Calculated properties

| compound | symmetry | method | result |
|---|---|---|---|
| Ba2CuAu6In | C2/m | r2SCAN | ε_1 at 633 nm -7.7; imaginary part of the relative permittivity at 633 nm 16 |
| GdFeO3-type barium zirconium sulfide | - | r²SCAN+rVV10 | avg. Bader vol. (Ba) 26.3 Å3; avg. Bader vol. (Zr) 12.3 Å3; avg. Bader vol. (S) 28.6 Å3 |
| KGdAuSe3 | Cmcm | r²SCAN+rVV10 | saturation magnetization 0.47 T; spin polarization at the Fermi level 36 % |
| Yb2RhRuO6 | C2/m | r2SCAN | plasma energy ħω_p 0.72 eV; square root of the mean-square Fermi velocity 0.47 ×10⁵ m/s; ρ·λ 57.8 ×10⁻¹⁶ Ω m²; minimum plasma energy ħω_p 0.37 eV; largest principal plasma frequency 0.85 eV; ρλ product along the best axis 43.8 ×10⁻¹⁶ Ω m² |
| Ba3MnGe2O8 | P-3m1 | r²SCAN+U | average volume per atom 15.4 Å^3/atom |
| Ni14IrZn | Amm2 | r2SCAN | calculated E_g^SOC 0.00 eV |
| K2YGaI6 | R3 | r²SCAN+rVV10 | avg. Bader vol. (K) 23.4 Å3; avg. Bader vol. (Y) 16.0 Å3; avg. Bader vol. (Ga) 24.1 Å3; avg. Bader vol. (I) 55.0 Å3 |
| Ca2MgIn2 | P4/mbm | r2SCAN | lightness (L*) 81; a* coordinate in CIELAB color space 0.00; CIELAB b* 11; metric chroma C*_ab 11 |